First-principles data

TiSi2O6 (C222), +2% uniaxial strain along [100]; DFT (PBEsol); a-axis lattice constant: 5.257 angstrom; unit cell dimension b: 9.399 angstrom; c: 5.759 angstrom; ρ_calc: 2.334 g/cm^3; average nearest-neighbour interatomic distance: 1.645 angstrom; shortest center-to-vertex distance in the Si coordination polyhedron: 1.624 angstrom
CaCd4Sb4Zr (P2/m); PET-OMAD-S (machine-learned potential) (remark: doubtful: it relaxed to a cell whose proportions differ from the given one's by over 8%); formation energy from the elements: -0.2 eV/atom
CdNa2Se2 (Ibam); DFT-LDA (remark: doubtful: it includes the strain energy of another functional's geometry); formation energy from the elements: -0.8 eV/atom
MnSn3Te4 (Pm-3m); DFT (PBE) (remark: not the ground state); average volume per atom: 31 Å³ per atom
gaspéite (CNiO3), +1% biaxial strain in the (0001) plane, other dimensions held; WC; magnetic moment: 0.0 μB per atom
BaCaO6TiZr (F-43m); DFT (PBEsol); ρ_calc: 5.249 g/cm^3; average nearest-neighbour interatomic distance: 2.147 angstrom; a-axis lattice constant: 8.052 angstrom; mean Ca-site bond distance (CN = 12): 2.847 angstrom
pirquitasite (Ag2S4SnZn) (I-4); r2SCAN meta-GGA; bulk modulus B0: 62 GPa
MoReTe4 (P-6m2), at 8 GPa; rev-vdW-DF2; (V − V0)/V0: -13.93 %